Compound	Space group	Case	Theory	Remark	Result
Ag2PdP2O7	C2/c	electrons	r2SCAN + SOC	-	Seebeck coefficient at 900 K (doping 1e+18 per cm³) -742 μV/K; Seebeck coefficient at 900 K (doping 1e+19 per cm³) -547 μV/K; Seebeck coefficient at 900 K (doping 1e+20 per cm³) -348 μV/K; Seebeck coefficient at 900 K (doping 1e+21 per cm³) -147 μV/K
BaAgSeF	#129	electrons	r2SCAN + SOC	-	Seebeck coefficient at 900 K (doping 1e+18 per cm³) -505 μV/K; Seebeck coefficient at 900 K (doping 1e+19 per cm³) -310 μV/K; Seebeck coefficient at 900 K (doping 1e+20 per cm³) -135 μV/K
Ba2SrCaSb2O	Immm	electrons	HSE06 + SOC	-	Seebeck coefficient at 900 K (doping 1e+18 per cm³) -424 μV/K; Seebeck coefficient at 900 K (doping 1e+19 per cm³) -282 μV/K; Seebeck coefficient at 900 K (doping 1e+20 per cm³) -119 μV/K
Ir4Si5	P21/m	holes	r2SCAN + SOC	The undoped crystal's own electrons and holes change the coefficient by 10 μV/K or more up to 10²¹ per cm³ at 300 K, up to 10²¹ at 600 K and up to 10²¹ at 900 K, and the second set's often at heavier doping and lower temperature too. Those values, of which some even have their sign reversed, hang on the overlap, and on giving electrons and holes the same relaxation time. HSE06 gives these bands no gap	Seebeck coefficient at 900 K (doping 1e+18 per cm³) -4 μV/K; Seebeck coefficient at 900 K (doping 1e+19 per cm³) -4 μV/K; Seebeck coefficient at 900 K (doping 1e+20 per cm³) -4 μV/K; Seebeck coefficient at 900 K (doping 1e+21 per cm³) -7 μV/K